Calculated properties

SiH4* decomposition to SiH3* and H* on the (110) face of molybdenum carrying 1.7 acetylacetonate groups per square nanometer, 1.75 nm² cell, acac: acetylacetonate by harmonic transition-state theory on optB88-vdW//rev-vdW-DF2 (remark: the same calculation in rev-vdW-DF2 missed its lab check on clean surfaces' barriers; the layer rearranges into a higher form than its reference, and a lower one may exist; an adsorbed state may be short-lived; it may split as it lands; the search may have missed a lower arrangement of the layer; no saddle, as the path falls straight to the products) → log10 of the forward rate constant in s⁻¹ at 200 °C 13.0, log10 of the forward rate constant in s⁻¹ at 300 °C 13.1, log10 of the forward rate constant in s⁻¹ at 400 °C 13.1
*HCOOH → *HCOO + *H on CO*-precovered Rh(211), 9.4 CO* nm⁻², lateral cell area: 1.07 nm² by harmonic transition-state theory on optB88-vdW//rev-vdW-DF2 (remark: the same calculation in rev-vdW-DF2 missed its lab check on clean surfaces' barriers) → log10 of the forward rate constant in s⁻¹ at 200 °C 1.3, log10 of the forward rate constant in s⁻¹ at 300 °C 3.1, log10 of the forward rate constant in s⁻¹ at 400 °C 4.4, log10 of the reverse reaction rate per site in s⁻¹ at unit coverages and 300 °C 5.9, log10(s_r) at 300 °C, with s_r the reactive sticking coefficient without blocking by the layer -7.2
N2H4* decomposition to NH2NH* and H* on the (111) face of iridium carrying 1.9 acetylacetonate groups per square nanometer, 1.61 nm² cell, acac: acetylacetonate by harmonic transition-state theory on r²SCAN+rVV10//rev-vdW-DF2 (remark: the same calculation in rev-vdW-DF2 missed its lab check on clean surfaces' barriers) → log10 of the forward rate constant in s⁻¹ at 200 °C 6.8, log10 of the forward rate constant in s⁻¹ at 300 °C 7.7, log10 of the forward rate constant in s⁻¹ at 400 °C 8.3, log10 of the reverse reaction rate per site in s⁻¹ at unit coverages and 300 °C 6.1